Computed values

methylated a-SiO₂ (SiOCH model) with 2.8 Si-CH₃ and 1.4 OH per nm², tetraisopropoxohafnium adsorbed, in-plane cell area 1.45 nm²
functional: optB88-vdW//r2SCAN+rVV10
remark: not checked against measurements; one patch of a glass that a learned potential made; the slab may have a lower form
molecular adsorption energy (negative if bound): -1.68 eV